cyclo[CH2CH2CH2CHCH] adsorbed on Al/Sc-terminated Al3Sc(111) by optB88-vdW//rev-vdW-DF2 (remark: the same calculation in rev-vdW-DF2 missed its lab check) -> adsorption energy (negative if bound) -0.87 eV, formation energy (against CH4(g) and H2(g)) 3.93 eV
zinc-blende SiGe in F-43m, P on Ge's site next to a vacancy of Si, an ordered alloy, charge -1, spin 1, about C3v symmetry by HSE06 (remark: the ground state is unsure) -> net spin on all the Ge atoms 1.31 electrons, net spin on all the P atoms 0.01 electrons, net spin on all the Si atoms 0.67 electrons
atomic Cl adsorbed on Ru(0001) precovered with 6.9 Cl per nm², 1.02 nm² cell by rev-vdW-DF2 -> shortest bond from adsorbate Cl to surface Ru 2.38 Å
surface reaction cyclo[CH2CH2CH2CHCHCH](ads) → chd(ads) + H(ads) on Ir(211), chd: 1,3-cyclohexadiene by harmonic transition-state theory on rev-vdW-DF2 (remark: this method missed its lab check on barriers) -> log10 of the forward rate constant in s⁻¹ (200 °C) 9.6, log10 of the forward rate constant in s⁻¹ (300 °C) 10.2, log10 of the forward rate constant in s⁻¹ (400 °C) 10.6, log10 of the backward rate constant in s⁻¹ (300 °C, per site at unit coverages) 4.2
low-density a-InGaZnO4 model with ρ = 5.53 g·cm⁻³, O atom (bonded to 2 In and 1 Ga; 3.86 Å from the defect) at interstitial H (charge -1; as H on metal; nearest metals Zn at 1.6 Å, In at 2.0 Å, Zn at 3.2 Å, Zn at 3.3 Å and In at 3.7 Å) by HSE06 on r2SCAN geometries (remark: such values missed their lab check; a learned potential made the glass; usually not the lowest form at this charge) -> quadrupole coupling C_Q of ¹⁷O 3.45 MHz
non-crystalline Ga-Zn oxide of metal composition Ga:Zn = 1:5, Ga atom (neighbours O at 1.80, 1.83, 1.84 and 1.89 Å; nearest metal Zn at 2.69 Å; 7.51 Å from the defect) at an O vacancy holding one H (charge 0; as H on metal; the missing O was bonded to 1 Ga and 3 Zn; nearest metals Ga at 1.7 Å, Zn at 2.2 Å, Zn at 2.3 Å, Zn at 2.7 Å and Zn at 3.3 Å) by r2SCAN (remark: not checked against measurements; a learned potential made the glass; it may ionize in a larger cell; this method's Ga and In couplings were 30 to 70% too small in two measured radicals; the isotropic part lacks core polarization; this form is never the stable one in HSE06) -> isotropic ⁶⁹Ga hyperfine coupling 53.5 MHz, principal ⁶⁹Ga hyperfine value (smallest in size) 51.5 MHz, principal ⁶⁹Ga hyperfine value (middle in size) 51.7 MHz, principal ⁶⁹Ga hyperfine value (largest in size) 57.4 MHz
La-doped t-ZrO2 (P42/nmc, 6.25% cation substitution, 1.56% of O sites vacant for charge compensation, dopants filling successive cation planes normal to the polar-phase c axis), Zr30La2O63 supercell, zero stress by r2SCAN+rVV10 -> density 6.115 g/cm³, effective polar phonon frequency 225 cm-1
reaction Zr(CH2)* → Zr* + CH2* on Si-terminated ZrSi2(021) (axes c < a < b) by harmonic transition-state theory on RPBE//rev-vdW-DF2 -> log10 of the forward rate constant in s⁻¹ (200 °C) 5.3, log10 of the forward rate constant in s⁻¹ (300 °C) 6.6, log10 of the forward rate constant in s⁻¹ (400 °C) 7.6, log10 of the backward rate constant in s⁻¹ (300 °C, per site at unit coverages) 5.1
gas-phase fragmentation of ReOCl3⁺ to O⁺ and neutral ReCl3 by ωB97M-V//ωB97X-D3(BJ) (remark: not checked against measurements) -> dissociation energy at 0 K 10.91 eV
exchange reaction Ta(CH3O)5(g) + AlH3(g) → TaH(CH3O)4(g) + AlH2(CH3O)(g) by r2SCAN-D4//ωB97X-D3(BJ) (remark: not checked against measurements) -> reaction enthalpy at 298 K -7.5 kJ/mol
a-InGaZnO (In:Ga:Zn = 3:1:1), In atom (neighbours O at 2.03, 2.03, 2.14, 2.23 and 2.23 Å; nearest metal Ga at 3.05 Å; 2.49 Å from the defect) at an O vacancy (charge +2; the missing O was bonded to 2 In and 2 Zn; nearest metals Zn at 2.2 Å, In at 2.4 Å, In at 2.5 Å, Zn at 2.7 Å and Ga at 3.4 Å) by LAK on r2SCAN geometries (remark: such values missed their lab check, which had only other elements; a learned potential made the glass) -> quadrupole coupling C_Q of ¹¹⁵In -303 MHz, field-gradient asymmetry η 0.23
amorphous Ga2O3 (a-Ga2O3), O atom (bonded to 3 Ga; 3.06 Å from the defect) at an O vacancy holding two H (charge +2; as one H on metal and a hydroxyl; the missing O was bonded to 4 Ga; nearest metals Ga at 1.8 Å, Ga at 2.1 Å, Ga at 2.2 Å, Ga at 2.4 Å and Ga at 3.3 Å) by r2SCAN (remark: such values missed their lab check; a learned potential made the glass) -> quadrupole coupling C_Q of ¹⁷O 6.54 MHz, field-gradient asymmetry η 0.31